Calculated properties

## ZrTiSi4 [Amm2], (010) surface, 9.0 Å film
DFT (PBEsol) results
work function: 4.44 eV

## molybdenum chromium silicide MoCrSi$_2$ [P2$_1$], (001) surface, 9.4 Å film
DFT (PBEsol) results
work function: 4.08 eV

## BiSbSe$_2$Te, neutral Va$_\text{Sb}$ center in a sheet, 20-atom cell
DFT-LDA results
remark: doubtful
work function: 5.73 eV

## tungsten arsenide WAs [I4$_1$md], (110) surface, 4.7 Å film
AM05 results
work function: 4.60 eV

## Ni3Al4 [C2/m], (001) surface, 4.6 Å film
DFT (PBE) results
work function: 4.43 eV

## lithium ruthenium antimonide Li$_2$RuSb$_2$ [Cmcm], (010) surface, 14.0 Å film
DFT (PBEsol) results
work function: 3.90 eV

## WMoSi4 [C2/m], (100) surface, 3.9 Å film
DFT (PBEsol) results
work function: 4.47 eV

## CoSn2 [I4/mcm], (101) surface, 6.1 Å film
DFT (PBEsol) results
work function: 4.33 eV

## molybdenum diboride, thin (11$\bar{2}$0)-oriented layer, about 11 Å thick
rev-vdW-DF2 results
work function: 5.47 eV

## Rh-Cu-Al compound RhCuAl$_4$ [I422], (100) surface, 6.0 Å film
r2SCAN meta-GGA results
work function: 4.41 eV

## FeB-type TiSi [Pnma], (001) surface, 12.5 Å film
DFT (PBE) results
work function: 4.06 eV

## Nb2CS2 [R-3m], sheet, 1 layer
optB88-vdW results
work function: 5.74 eV

## cobalt aluminide [R$\bar{3}$m], (10$\bar{1}$0) surface, 5.4 Å film
r2SCAN meta-GGA results
remark: doubtful
work function: 4.30 eV

## MnFeNi2 [I-4m2], (100) surface, 3.6 Å film
DFT-LDA results
work function: 3.71 eV

## Al-Cu compound Al$_2$Cu [Immm], (001) surface, 4.1 Å film
DFT (PBE) results
work function: 4.41 eV

## S phase (MgCuAl$_2$), (001) surface, 7.1 Å film
PW91 results
work function: 3.96 eV

## WMo2Si6 [Immm], (010) surface, 7.8 Å film
DFT (PBE) results
work function: 4.57 eV

## HfZr2Se5Te [Cm], sheet, 1 layer
PBE+D3(BJ) results
work function: 5.01 eV

## calcium, thin (110)-oriented layer, about 14 Å thick
PBE+D3 results
work function: 2.59 eV

## In-Bi compound In$_2$Bi [P6$_3$/mmc], (11$\bar{2}$0) surface, 10.8 Å film
DFT (PBEsol) results
work function: 4.06 eV

## gallium tin telluride GaSnTe$_2$ [P4/mmm], (110) surface, 12.2 Å film
r2SCAN meta-GGA results
work function: 4.59 eV

## palladium nickel silicide PdNiSi$_2$ [P2$_1$], (001) surface, 9.3 Å film
r2SCAN meta-GGA results
work function: 4.52 eV

## tantalum niobium phosphide TaNbP$_2$ [Pc], (010) surface, 9.4 Å film
r2SCAN meta-GGA results
work function: 3.77 eV

## CoAuTl2Al2 [R-3m], (11-20) surface, 6.3 Å film
DFT (PBEsol) results
work function: 4.02 eV